formula & symmetry & theory & mean Bader basin volume (Ba) [Å³] & mean Bader basin volume (Pt) [Å³] & mean Bader basin volume (Sn) [Å³] & mean Bader basin volume (As) [Å³] \\
\hline
tetragonal Ba2Pt4SnAs3 & P-4m2 & DFT-r2SCAN & 23.9 & 23.3 & 19.4 & 19.2 \\